Calculated properties

SnGeO2 in P4mm
functional: LDA
directionally averaged hole effective mass (harmonic mean): 1.339 mₑ

La2ScAlO6 in P4/mmm, at 4.5 GPa
functional: optB86b-vdW
directionally averaged hole effective mass (harmonic mean): 0.756 mₑ

Sb2S2Te in I41md
functional: PBE
remark: doubtful: it relaxed to a cell whose proportions differ from the given one's by over 8%
directionally averaged hole effective mass (harmonic mean): 1.828 mₑ

ordered Sc0.5In0.5N in Pmm2, +1.5% biaxial strain in (001), no Poisson relaxation
functional: SCAN
remark: doubtful
directionally averaged hole effective mass (harmonic mean): 0.841 mₑ